First-principles data

amorphous GaZnO_x (Ga/Zn = 2/1), O atom (bonded to 2 Ga and 1 Zn; 3.83 Å from the defect) at interstitial H (charge -1; as H on metal; nearest metals Zn at 1.6 Å, Ga at 1.9 Å, Ga at 2.9 Å, Ga at 2.9 Å and Ga at 3.0 Å) / LAK on r2SCAN geometries (remark: such values missed their lab check; a learned potential made the glass; usually not the lowest form at this charge) / nuclear quadrupole coupling constant C_Q of ¹⁷O: 4.95 MHz
amorphous InGaO_x (In/Ga = 2/1), O atom (bonded to 3 Ga; 2.60 Å from the defect) at an O vacancy (charge 0; the missing O was bonded to 2 In and 2 Ga; nearest metals Ga at 1.6 Å, Ga at 1.7 Å, In at 2.6 Å, In at 2.8 Å and Ga at 3.4 Å) / DFT-r2SCAN (remark: such values missed their lab check; a learned potential made the glass; includes a lasting rearrangement of the glass) / nuclear quadrupole coupling constant C_Q of ¹⁷O: 5.23 MHz / EFG tensor asymmetry: 0.34
amorphous In-Ga-Zn oxide (In:Ga:Zn = 2:1:3), O atom (bonded to 1 In and 3 Zn; 3.89 Å from the defect) at an O vacancy (charge 0; the missing O was bonded to 1 In, 1 Ga and 1 Zn; nearest metals Ga at 1.7 Å, Zn at 1.7 Å, In at 2.2 Å, In at 3.0 Å and Zn at 3.3 Å) / HSE06 on r2SCAN geometries (remark: such values missed their lab check; a learned potential made the glass) / nuclear quadrupole coupling constant C_Q of ¹⁷O: -2.90 MHz
amorphous In-Ga oxide (In:Ga = 1:5), O atom (bonded to 3 Ga; 3.64 Å from the defect) at an O vacancy (charge 0; the missing O was bonded to 3 Ga; nearest metals Ga at 1.9 Å, Ga at 2.2 Å, Ga at 2.4 Å, Ga at 2.6 Å and Ga at 3.9 Å) / LAK on r2SCAN geometries (remark: such values missed their lab check; a learned potential made the glass; the sign means little, as η is near 1) / nuclear quadrupole coupling constant C_Q of ¹⁷O: 3.84 MHz
amorphous GaZnO_x (Ga/Zn = 1/5), O atom (bonded to 1 Ga and 3 Zn at 1.90 to 2.03 Å), quenched sample no. 6, free of defects / LAK on r2SCAN geometries (remark: such values missed their lab check; a learned potential made the glass) / nuclear quadrupole coupling constant C_Q of ¹⁷O: 1.85 MHz
amorphous phase of In-Ga-Zn-O with 1:3:2 cation stoichiometry, O atom (bonded to 1 In and 2 Ga; to 2 In and 2 Ga without the defect; 2.58 Å from the defect) at an O vacancy (charge +2; the missing O was bonded to 1 In, 2 Ga and 1 Zn; nearest metals In at 2.0 Å, Ga at 2.3 Å, Zn at 2.4 Å, Ga at 2.4 Å and In at 2.7 Å) / LAK on r2SCAN geometries (remark: such values missed their lab check; a learned potential made the glass; includes a lasting rearrangement of the glass) / nuclear quadrupole coupling constant C_Q of ¹⁷O: -3.38 MHz
amorphous form of In2O3, O atom (bonded to 3 In; 3.17 Å from the defect) at interstitial H (charge -1; as a hydroxyl; nearest metals In at 2.6 Å, In at 2.7 Å, In at 2.7 Å, In at 2.9 Å and In at 2.9 Å) / HSE06 on r2SCAN geometries (remark: such values missed their lab check; a learned potential made the glass; metals trap two of the electrons, and in HSE06 such forms are almost never as stable as charge +1; includes a lasting rearrangement of the glass) / nuclear quadrupole coupling constant C_Q of ¹⁷O: 4.49 MHz
amorphous InGaO_x (In/Ga = 1/1), O atom (bonded to 1 In and 2 Ga; 3.11 Å from the defect) at two interstitial H from a split H2 (charge 0; as one H on metal and a hydroxyl; the metals nearest to either H are In at 1.8 Å, Ga at 2.3 Å, In at 2.7 Å, In at 2.7 Å and In at 2.8 Å) / DFT-r2SCAN (remark: such values missed their lab check; a learned potential made the glass) / nuclear quadrupole coupling constant C_Q of ¹⁷O: 5.34 MHz / EFG tensor asymmetry: 0.69